Crystal & Space group & Case & Functional & Remark & Result \\
\hline
AuSn & P63/mmc & NiAs-type structure, in tension along [0001], other stresses relaxed & DFT-r2SCAN & - & lowest normal-mode frequency of a small supercell at tensile strain ε = 6.2% (centre-of-mass translations omitted, negative for an unstable mode) 0.94 THz \\
tantalum trialuminide (TaAl3) & I4/mmm & D0₂₂ structure, (001)[010] shear at a constant hydrostatic pressure of 4 GPa, other stresses relaxed, stress and strain measured from the pressurized state & DFT-r2SCAN & past the first instability in r2SCAN & lowest phonon frequency at 24.5% shear strain (small-supercell wavevectors, translational modes excluded, negative if imaginary) -1.68 THz \\
copper dialuminide (CuAl2) & I4/mcm & C16 phase, under uniaxial tensile stress along [110] & DFT-r2SCAN & - & lowest normal-mode frequency of a small supercell at tensile strain ε = 2.5% (centre-of-mass translations omitted, negative for an unstable mode) 2.20 THz \\
NbAl3 & I4/mmm & D022 structure, in compression along [100], other stresses relaxed & DFT-r2SCAN & - & min. phonon freq. (8% compressive strain, small-supercell q-points, excl. Γ acoustic modes, imaginary if < 0) 3.86 THz; min. phonon freq. (10% compressive strain, small-supercell q-points, excl. Γ acoustic modes, imaginary if < 0) 2.78 THz \\
beryllium monoxide (BeO) & P63mc & B4 structure, fully relaxed (pure) shear in the (0001)[1-100] system & DFT-r2SCAN & - & lowest phonon frequency at 28% shear strain (small-supercell wavevectors, translational modes excluded, negative if imaginary) 2.24 THz \\
Ga2O3 & R-3c & corundum-type structure, in shear on (0001) along [2-1-10], other stresses relaxed & DFT-r2SCAN & - & lowest phonon frequency at 14% shear strain (small-supercell wavevectors, translational modes excluded, negative if imaginary) 2.45 THz \\
boron nitride (BN) & P63mc & wurtzite phase, under uniaxial tensile stress in the [2-1-10] direction & DFT-r2SCAN & - & lowest normal-mode frequency of a small supercell at tensile strain ε = 10% (centre-of-mass translations omitted, negative for an unstable mode) 9.92 THz; lowest normal-mode frequency of a small supercell at tensile strain ε = 15% (centre-of-mass translations omitted, negative for an unstable mode) 8.60 THz \\
TiB2 & P6/mmm & AlB2-type structure, in tension along [0001], other stresses relaxed & DFT-r2SCAN & - & lowest normal-mode frequency of a small supercell at tensile strain ε = 17.5% (centre-of-mass translations omitted, negative for an unstable mode) 5.32 THz; lowest normal-mode frequency of a small supercell at tensile strain ε = 25% (centre-of-mass translations omitted, negative for an unstable mode) 1.35 THz \\
TiAl & P4/mmm & L10 structure, in compression along [100], other stresses relaxed & DFT-r2SCAN & run without spin, though a magnetic state lies lower at the highest stress & min. phonon freq. (12% compressive strain, small-supercell q-points, excl. Γ acoustic modes, imaginary if < 0) 3.16 THz \\
aluminium arsenide (AlAs) & F-43m & under (001)[100] shear, all other stress components relaxed & DFT-r2SCAN & - & lowest phonon frequency at 31.5% shear strain (small-supercell wavevectors, translational modes excluded, negative if imaginary) 2.05 THz \\
rhodium silicide (Rh2Si) & Pnma & Co2Si prototype, b < a < c setting, [010] tensile loading, other stresses relaxed to zero & DFT-r2SCAN & - & lowest normal-mode frequency of a small supercell at tensile strain ε = 10% (centre-of-mass translations omitted, negative for an unstable mode) 0.38 THz \\
Co & P63/mmc & in uniaxial strain normal to (10-10), lateral lattice held & DFT-PBEsol & past the first instability in PBEsol & lowest normal-mode frequency of a small supercell at tensile strain ε = 15% (centre-of-mass translations omitted, negative for an unstable mode) 2.36 THz; lowest normal-mode frequency of a small supercell at tensile strain ε = 18% (centre-of-mass translations omitted, negative for an unstable mode) 1.65 THz; lowest normal-mode frequency of a small supercell at tensile strain ε = 21% (centre-of-mass translations omitted, negative for an unstable mode) 0.86 THz \\
gallium monoarsenide (GaAs) & F-43m & constant hydrostatic P = 8 GPa, tension ∥ [100], other σij relaxed, σ and ε referenced to the state under P alone & DFT-r2SCAN & past the first instability in r2SCAN & lowest normal-mode frequency of a small supercell at tensile strain ε = 25% (centre-of-mass translations omitted, negative for an unstable mode) 1.08 THz \\
cadmium(II) selenide (CdSe) & P63mc & wurtzite phase, under uniaxial tensile stress in the [2-1-10] direction & DFT-r2SCAN & - & lowest normal-mode frequency of a small supercell at tensile strain ε = 20% (centre-of-mass translations omitted, negative for an unstable mode) 0.71 THz \\
ruthenium monosilicide (RuSi) & Pm-3m & under uniaxial tension along [211], all other stress components relaxed & DFT-r2SCAN & - & lowest normal-mode frequency of a small supercell at tensile strain ε = 5% (centre-of-mass translations omitted, negative for an unstable mode) 2.67 THz \\
cobalt monoaluminide (CoAl) & Pm-3m & under uniaxial tension along [110], all other stress components relaxed & DFT-r2SCAN & run without spin, though a magnetic state lies lower at the highest stress & lowest normal-mode frequency of a small supercell at tensile strain ε = 7.5% (centre-of-mass translations omitted, negative for an unstable mode) 4.58 THz; lowest normal-mode frequency of a small supercell at tensile strain ε = 10% (centre-of-mass translations omitted, negative for an unstable mode) 4.09 THz \\
scandium(III) nitride (ScN) & Fm-3m & under uniaxial tension along [110], all other stress components relaxed & DFT-r2SCAN & - & lowest normal-mode frequency of a small supercell at tensile strain ε = 5% (centre-of-mass translations omitted, negative for an unstable mode) 4.33 THz \\
columbium carbide (NbC) & Fm-3m & under uniaxial tension along [110], all other stress components relaxed & DFT-r2SCAN & past the first instability in r2SCAN & lowest normal-mode frequency of a small supercell at tensile strain ε = 10% (centre-of-mass translations omitted, negative for an unstable mode) -1.55 THz; lowest normal-mode frequency of a small supercell at tensile strain ε = 12.5% (centre-of-mass translations omitted, negative for an unstable mode) -2.65 THz; lowest normal-mode frequency of a small supercell at tensile strain ε = 20% (centre-of-mass translations omitted, negative for an unstable mode) -3.14 THz; lowest normal-mode frequency of a small supercell at tensile strain ε = 32.5% (centre-of-mass translations omitted, negative for an unstable mode) -9.14 THz \\
magnesium aluminium oxide (MgAl2O4) & Fd-3m & spinel-type structure, shear on the (111) plane in the [-1-12] direction, remaining stresses relaxed to zero & DFT-r2SCAN & past the first instability in r2SCAN & lowest phonon frequency at 24.5% shear strain (small-supercell wavevectors, translational modes excluded, negative if imaginary) -3.28 THz; lowest phonon frequency at 28% shear strain (small-supercell wavevectors, translational modes excluded, negative if imaginary) -5.03 THz \\